Simulation summary

K4Ag2AsP in Amm2 by PBE+D3(BJ) (remark: doubtful: it includes the strain energy of another functional's geometry) → mixing enthalpy with respect to Cmcm K2AgAs and Cmcm K2AgP 1.011 meV/atom